At the vdW-DF level, BaLaAu$_{4}$ [No. 65] shows a mean density of states in a window of roughly ±0.4 eV centred on E$_{F}$ of 0.585 states/eV per atom.
According to GFN1-xTB (tight binding), Ge-IV has a mean density of states in a window of roughly ±0.4 eV centred on E$_{F}$ of 0.256 states/eV per atom and a highest phonon frequency at q = 0 for the cell used in the calculation of 228.8 cm⁻¹.
At the HSEsol+SOC level, IrRu3 [Imm2] shows a mean density of states in a window of roughly ±0.4 eV centred on E$_{F}$ of 0.628 states/eV per atom and an enthalpy of mixing ΔH$_{mix}$ with respect to pure P63/mmc ruthenium and P63/mmc iridium of -74.38 meV/atom.
At the r2SCAN level, tetragonal Heusler FeRh$_{2}$Sn (remark: not the ground state) shows a mean density of states in a window of roughly ±0.4 eV centred on E$_{F}$ of 0.760 states/eV per atom, a highest phonon frequency at q = 0 for the cell used in the calculation of 228.9 cm⁻¹ and a maximum site-projected spin moment of 3.429 Bohr magnetons.
At the vdW-DF-C09 level, PdCd [No. 51] (remark: doubtful) shows a mean density of states in a window of roughly ±0.4 eV centred on E$_{F}$ of 0.333 states/eV per atom.
At the PBEsol level, Al4PtNi [P2/m] shows a mean density of states in a window of roughly ±0.4 eV centred on E$_{F}$ of 0.356 states/eV per atom.
According to PBEsol, W$_{5}$MoN$_{6}$ [No. 156] has a mean density of states in a window of roughly ±0.4 eV centred on E$_{F}$ of 0.665 states/eV per atom, an isotropic shear modulus μ (Hill approximation) of 73.42 GPa, a Young's modulus (Voigt–Reuss–Hill average) of 204.3 GPa, a stiffness matrix element C11 of 372.4 GPa, a stiffness matrix element C12 of 237.9 GPa and a stiffness matrix element C13 of 258.9 GPa.
According to HSE06, Ga$_{3}$AlNSb$_{2}$As [No. 6] has a mean density of states in a window of roughly ±0.4 eV centred on E$_{F}$ of 0.072 states/eV per atom and a mixing energy relative to Ga$_{3}$AlNAs$_{3}$ and Ga$_{3}$AlNSb$_{3}$ in the Pm structure of -6.617 meV/atom.
According to optPBE-vdW, Zr4V3CrGe4 [C2/m] (at 10 GPa) has a mean density of states in a window of roughly ±0.4 eV centred on E$_{F}$ of 0.515 states/eV per atom.
According to r2SCAN, ZrAuAl [No. 63] has a mean density of states in a window of roughly ±0.4 eV centred on E$_{F}$ of 0.649 states/eV per atom and a highest phonon frequency at q = 0 for the cell used in the calculation of 341.2 cm⁻¹.
At the HSE06 level, MgHfCuIn [No. 44] shows a mean density of states in a window of roughly ±0.4 eV centred on E$_{F}$ of 0.293 states/eV per atom.
According to r2SCAN, MgMnPt$_{2}$ [No. 47] (under an applied pressure of 3 GPa) has a mean density of states in a window of roughly ±0.4 eV centred on E$_{F}$ of 0.287 states/eV per atom, a highest phonon frequency at q = 0 for the cell used in the calculation of 310.4 cm⁻¹ and a maximum site-projected spin moment of 4.179 Bohr magnetons.
According to HSE06, Ti3VNiZn [Imm2] (remark: doubtful: it relaxed to a cell whose proportions differ from the given one's by over 8%) has a mean density of states in a window of roughly ±0.4 eV centred on E$_{F}$ of 0.588 states/eV per atom and a mixing energy relative to Ti$_{4}$NiZn and V$_{4}$NiZn in the P4/mmm structure of 59.97 meV/atom.
According to LDA, MnCoSi$_{2}$ [No. 123] has a mean density of states in a window of roughly ±0.4 eV centred on E$_{F}$ of 0.388 states/eV per atom.
According to r2SCAN, Ti$_{5}$NbC$_{2}$N$_{4}$ [No. 38] has a mean density of states in a window of roughly ±0.4 eV centred on E$_{F}$ of 0.425 states/eV per atom.
According to vdW-DF-cx, NbW$_{3}$Se$_{7}$Te [No. 156] has a mean density of states in a window of roughly ±0.4 eV centred on E$_{F}$ of 0.294 states/eV per atom.
At the PBEsol level, Sc9Hf2Zr [Immm] (-2.25% uniaxial strain along [010]) shows a mean density of states in a window of roughly ±0.4 eV centred on E$_{F}$ of 1.466 states/eV per atom, a total energy per atom referenced to zero strain of 1.494 meV/atom and a uniaxial stress σ (positive in tension) of -1.238 GPa.
At the AM05 level, Ti4SiGe3 [Cm] shows a mean density of states in a window of roughly ±0.4 eV centred on E$_{F}$ of 0.521 states/eV per atom.
At the LDA level, SnGe$_{2}$C [No. 160] shows a mean density of states in a window of roughly ±0.4 eV centred on E$_{F}$ of 0.061 states/eV per atom.
At the PBEsol level, C$_{2}$V$_{3}$Mo [No. 164] shows a mean density of states in a window of roughly ±0.4 eV centred on E$_{F}$ of 0.547 states/eV per atom, an isotropic shear modulus μ (Hill approximation) of 140.3 GPa, a Young's modulus (Voigt–Reuss–Hill average) of 354.0 GPa, a stiffness matrix element C11 of 491.3 GPa, a stiffness matrix element C12 of 119.3 GPa and a stiffness matrix element C13 of 132.3 GPa.
At the HSE06 level, LaPd$_{2}$PtAuAg [No. 8] shows a mean density of states in a window of roughly ±0.4 eV centred on E$_{F}$ of 0.379 states/eV per atom and a mixing energy relative to LaPd$_{2}$Pt$_{2}$Ag and LaPd$_{2}$Au$_{2}$Ag in the Imm2 structure of -1.104 meV/atom.
At the r2SCAN+D3(BJ) level, HfTi$_{2}$Au$_{9}$ [No. 164] shows a mean density of states in a window of roughly ±0.4 eV centred on E$_{F}$ of 0.883 states/eV per atom, a near-E$_{F}$ spin polarization of 30.92 %, a maximum site-projected spin moment of 1.485 Bohr magnetons and a mixing energy relative to TiAu$_{3}$ and HfAu$_{3}$ in the Pm$\bar{3}$m structure of -3.409 meV/atom.
At the r2SCAN+SOC level, YHfRuIr [No. 139] shows a mean density of states in a window of roughly ±0.4 eV centred on E$_{F}$ of 0.350 states/eV per atom.
At the vdW-DF3-opt1 level, Nb6TeSe [Pm-3] shows a mean density of states in a window of roughly ±0.4 eV centred on E$_{F}$ of 0.573 states/eV per atom, a highest phonon frequency at q = 0 for the cell used in the calculation of 271.0 cm⁻¹ and a mixing energy relative to Nb$_{3}$Te and Nb$_{3}$Se in the Pm$\bar{3}$n structure of 17.95 meV/atom.